Computed values

crystal; space group; functional; calculated band-gap energy [eV]
tetragonal Mo5Ti2Ta; I4/mmm, tetragonal; HSE06; 0.00